First-principles data

| Formula | Space group | System | Functional | Remark | Result |
|---|---|---|---|---|---|
| Sc2MgN | P63/mmc | - | PBEsol | - | average DOS within approximately ±0.2 eV of the Fermi level 0.961 states/eV per atom |
| SnAuSc | P63mc | - | PBEsol | - | average DOS within approximately ±0.2 eV of the Fermi level 0.243 states/eV per atom |
| HfLaGe3 | P63/mmc | - | r²SCAN | - | average DOS within approximately ±0.2 eV of the Fermi level 0.218 states/eV per atom |
| Zr2ZnIn | - | (100) film, about 11 Å thick ({110} on the underlying tetragonal axes), with Cd for the outermost In | r²SCAN | - | average DOS within approximately ±0.2 eV of the Fermi level 1.087 states/eV per atom |
| IrB | P-6m2 | - | r²SCAN | - | average DOS within approximately ±0.2 eV of the Fermi level 0.375 states/eV per atom; avg. Fermi velocity vF 4.443 10⁵ m/s |
| Al2Pd | - | (110) surface slab, about 15 Å thick, with Ga for the outermost Al | HSE06 | - | average DOS within approximately ±0.2 eV of the Fermi level 0.328 states/eV per atom |
| Ga3AuSc4(110) slab | P4/mmm | 11.8 Å film | SOGGA | - | average DOS within approximately ±0.2 eV of the Fermi level 0.828 states/eV per atom |
| MnWVTi(110) slab | F-43m | 10.6 Å film | r²SCAN | - | average DOS within approximately ±0.2 eV of the Fermi level 1.171 states/eV per atom |
| GeBiTe3 | P21/m | - | HSE06 | - | average DOS within approximately ±0.2 eV of the Fermi level 0.429 states/eV per atom |
| WNb(100) slab | P4/nmm | 11.3 Å film | r2SCAN+SOC | - | average DOS within approximately ±0.2 eV of the Fermi level 0.784 states/eV per atom |
| Nb2IrPd | - | (110) film, about 8 Å thick, with Ti for the outermost Nb | r²SCAN | - | average DOS within approximately ±0.2 eV of the Fermi level 0.760 states/eV per atom |
| AlZnCuPd(110) slab | P4mm | 12.9 Å film | r2SCAN+D3(BJ) | doubtful | average DOS within approximately ±0.2 eV of the Fermi level 0.294 states/eV per atom |
| In2PdSr2 | C2/m | - | LDA | - | average DOS within approximately ±0.2 eV of the Fermi level 0.610 states/eV per atom |
| Ir5Ru4V4(100) slab | I4/m | 14.5 Å film | HSE12s | - | average DOS within approximately ±0.2 eV of the Fermi level 0.685 states/eV per atom |
| PbHgEu(10-10) slab | P63mc | 12.9 Å film | PBEsol | doubtful: the average over energy may be far from the value at the Fermi level itself, and can even change the other way | average DOS within approximately ±0.2 eV of the Fermi level 1.518 states/eV per atom; spin polarization near the Fermi level 81.36 % |
| Sc3PdO | - | (100) film, about 9 Å thick (on the ordered crystal's own axes), with Bi for the outermost Sc | HSEsol+SOC | - | average DOS within approximately ±0.2 eV of the Fermi level 0.460 states/eV per atom |
| Mo3Cr | P4/mmm | - | vdW-DF3-opt2 | doubtful | average DOS within approximately ±0.2 eV of the Fermi level 0.616 states/eV per atom |
| Cu7Ni2 | P-31m | - | r2SCAN+rVV10 | - | average DOS within approximately ±0.2 eV of the Fermi level 0.501 states/eV per atom |
| TaCo4Ga3 | I4/mmm | (100) surface, 10.2 Å film | HISS | - | average DOS within approximately ±0.2 eV of the Fermi level 0.232 states/eV per atom; spin polarization near the Fermi level 10.30 %; maximum site-projected spin moment 1.793 Bohr magnetons |
| Sn2Ni(010) slab | Pnma | 8.0 Å film | LDA | - | average DOS within approximately ±0.2 eV of the Fermi level 0.576 states/eV per atom |
| Rh3V(0001) slab | P63/mmc | 12.8 Å film | r2SCAN+rVV10 | - | average DOS within approximately ±0.2 eV of the Fermi level 1.003 states/eV per atom |
| AuW(110) slab | Pm-3m | 18.1 Å film | LDA | - | average DOS within approximately ±0.2 eV of the Fermi level 1.075 states/eV per atom |
| Ge2Si2C | Cm | (010) surface, 5.4 Å film | PBEsol | - | average DOS within approximately ±0.2 eV of the Fermi level 0.410 states/eV per atom |
| NbRu2Fe | P4/mmm | (110) surface, 8.8 Å film | r²SCAN | - | average DOS within approximately ±0.2 eV of the Fermi level 0.716 states/eV per atom; spin polarization near the Fermi level -5.77 %; maximum site-projected spin moment 3.412 Bohr magnetons |
| InSc2S(11-20) slab | R-3m | 5.3 Å film | r²SCAN | - | average DOS within approximately ±0.2 eV of the Fermi level 0.743 states/eV per atom |
| BaSnBi2 | - | (001) film, about 9 Å thick (on the ordered crystal's own axes), with P for the outermost Bi | HSE06 | doubtful: the cells may differ in a second way, such as a distortion that only some of them made, so their differences needn't come from the stated change | average DOS within approximately ±0.2 eV of the Fermi level 0.494 states/eV per atom |
| Fe5Ir | P4/mmm | (110) surface, 7.9 Å film | r2SCAN+rVV10 | - | average DOS within approximately ±0.2 eV of the Fermi level 0.711 states/eV per atom; spin polarization near the Fermi level -54.88 %; maximum site-projected spin moment 3.206 Bohr magnetons |
| BiCuSr | R3m | - | r²SCAN | - | average DOS within approximately ±0.2 eV of the Fermi level 0.133 states/eV per atom |
| CuZrGeAs(100) slab | P4/nmm | 5.5 Å film | optPBE-vdW | - | average DOS within approximately ±0.2 eV of the Fermi level 0.743 states/eV per atom |
| Pd2Nb(100) slab | I4/mmm | 10.0 Å film | PBEsol | - | average DOS within approximately ±0.2 eV of the Fermi level 1.186 states/eV per atom |
| Zr3HfCN3 | P4mm | - | r²SCAN | - | average DOS within approximately ±0.2 eV of the Fermi level 0.288 states/eV per atom |
| IrB2(100) slab | Pmmn | 7.8 Å film | HSE06 | - | average DOS within approximately ±0.2 eV of the Fermi level 0.144 states/eV per atom |